Q: What does DFT-PBEsol give for Fe$_4$CoIr$_7$ (Cmmm) (remark: not the ground state)?
A: The density of states within about 0.4 eV of the Fermi energy is 1.247 states/eV per atom, the electron spin polarization in an energy window around E$_F$ is 2.27 % and the largest on-site spin moment is 2.016 μ_B.

Task: estimate the DFT-PBEsol result for Pt6SnPb (Fm-3m) (1 + 1 superlattice).
Answer: density of states within about 0.4 eV of the Fermi energy 0.338 states/eV per atom

Q: What does LAK give for TiCuAu (P6/mmm) (2 + 2 superlattice)?
A: The density of states within about 0.4 eV of the Fermi energy is 0.678 states/eV per atom.

Q: What does DFT-PBEsol give for ZrRu2SiGe (P4/mmm) (1 + 1 superlattice) (remark: doubtful: the k-mesh, or the interpolation on it, may be too coarse)?
A: The density of states within about 0.4 eV of the Fermi energy is 0.498 states/eV per atom.

Task: estimate the MS2 result for Pt2B (Pnnm).
Answer: density of states within about 0.4 eV of the Fermi energy 0.318 states/eV per atom

Q: What does SCAN give for VWBC (Pmn2$_1$) (1 + 1 superlattice)?
A: The density of states within about 0.4 eV of the Fermi energy is 0.292 states/eV per atom.

Q: What does DFT (r2SCAN) give for ordered Zr$_{0.5}$Ti$_{0.5}$TaCo (Cmmm) (1 + 1 superlattice)?
A: The density of states within about 0.4 eV of the Fermi energy is 1.040 states/eV per atom.

Task: estimate the MN15-L result for ordered Zr$_2$Si$_{0.5}$Ge$_{0.5}$ (P4/nbm) (1 + 1 superlattice).
Answer: density of states within about 0.4 eV of the Fermi energy 0.536 states/eV per atom

Q: What does DFT-PBEsol give for Cu3Sn (P63/mmc)?
A: The density of states within about 0.4 eV of the Fermi energy is 0.263 states/eV per atom.

Q: What does PBEsol+D3(BJ)-ATM give for TiNbC (P-3m1) (4 + 4 superlattice)?
A: The density of states within about 0.4 eV of the Fermi energy is 0.725 states/eV per atom.

Q: What does DFT (r2SCAN) give for IrPtAl$_2$ (R-3m) (4 + 4 superlattice)?
A: The density of states within about 0.4 eV of the Fermi energy is 0.336 states/eV per atom.

Task: estimate the AM05 result for ZrSe (Cmcm).
Answer: density of states within about 0.4 eV of the Fermi energy 0.408 states/eV per atom

Task: estimate the DFT (r2SCAN) result for Ta$_4$V$_2$FeRu (P4/mmm) (2 + 2 superlattice) (remark: doubtful).
Answer: density of states within about 0.4 eV of the Fermi energy 0.680 states/eV per atom and largest on-site spin moment 1.476 μ_B

Q: What does AM05 give for Ti$_3$Ag (Pm-3n)?
A: The density of states within about 0.4 eV of the Fermi energy is 1.283 states/eV per atom.

Q: What does TM give for BaPbTi2S6 (P4/mmm) (2 + 2 superlattice)?
A: The density of states within about 0.4 eV of the Fermi energy is 0.246 states/eV per atom.

Q: What does LDA+SOC give for ordered PtIn$_{0.5}$Ga$_{0.5}$Si (P-4m2) (1 + 1 superlattice)?
A: The density of states within about 0.4 eV of the Fermi energy is 0.313 states/eV per atom.

Task: estimate the TM result for NbCuNi (Pma2) (2 + 2 superlattice).
Answer: density of states within about 0.4 eV of the Fermi energy 1.307 states/eV per atom

Task: estimate the mBEEF result for Ag$_6$InSn (Cmmm) (1 + 1 superlattice).
Answer: density of states within about 0.4 eV of the Fermi energy 0.261 states/eV per atom

Task: estimate the v2-sregTM result for Ag$_3$Au$_3$Sn$_2$ (Pmm2) (1 + 1 superlattice).
Answer: density of states within about 0.4 eV of the Fermi energy 0.298 states/eV per atom

Task: estimate the DFT (LDA) result for Ta$_4$Al$_3$Si$_3$ (P2/c) (2 + 2 superlattice).
Answer: density of states within about 0.4 eV of the Fermi energy 0.414 states/eV per atom

Q: What does DFT-PBEsol give for ordered Ta$_{0.5}$Nb$_{0.5}$Ir$_3$ (P-3m1) (2 + 2 superlattice)?
A: The density of states within about 0.4 eV of the Fermi energy is 0.410 states/eV per atom.

Q: What does r²SCAN+rVV10 give for TiCu5 (Cmmm)?
A: The density of states within about 0.4 eV of the Fermi energy is 0.677 states/eV per atom.

Q: What does DFT (r2SCAN) give for ordered Ta$_{2.5}$Nb$_{2.5}$Ru (P2/m) (1 + 1 superlattice)?
A: The density of states within about 0.4 eV of the Fermi energy is 0.715 states/eV per atom.

Task: estimate the MN15-L result for LiIr$_2$Sn$_2$ (Pmmn).
Answer: density of states within about 0.4 eV of the Fermi energy 0.376 states/eV per atom

Q: What does hybrid DFT (HSE06) give for ordered GaP$_{0.5}$Sb$_{0.5}$ (C2/m)?
A: The density of states within about 0.4 eV of the Fermi energy is 0.341 states/eV per atom.

Q: What does SOGGA give for La$_2$Pd$_2$Cu (Cmmm)?
A: The density of states within about 0.4 eV of the Fermi energy is 0.715 states/eV per atom.

Q: What does DFT (LDA) give for ordered Cs$_{0.5}$K$_{0.5}$GaPb (P4mm)?
A: The density of states within about 0.4 eV of the Fermi energy is 0.343 states/eV per atom.

Task: estimate the rev-vdW-DF2 result for ordered ReSSe$_{0.5}$Te$_{0.5}$ (P3m1).
Answer: density of states within about 0.4 eV of the Fermi energy 0.816 states/eV per atom

Q: What does DFT-PBEsol give for NaLiTiCrSe$_4$ (P2) (2 + 2 superlattice) (remark: doubtful)?
A: The density of states within about 0.4 eV of the Fermi energy is 0.452 states/eV per atom.

Q: What does hybrid DFT (HSE06) give for ordered GeAs$_{0.5}$P$_{0.5}$ (Aem2) (4 + 4 superlattice)?
A: The density of states within about 0.4 eV of the Fermi energy is 0.208 states/eV per atom.

Task: estimate the HSE03+SOC result for ZrVCN (Pmma).
Answer: density of states within about 0.4 eV of the Fermi energy 0.371 states/eV per atom

Q: What does MGGAC give for CoAgPtNiAl$_4$ (Pmmm) (1 + 1 superlattice)?
A: The density of states within about 0.4 eV of the Fermi energy is 0.293 states/eV per atom, the electron spin polarization in an energy window around E$_F$ is -15.12 % and the largest on-site spin moment is 1.279 μ_B.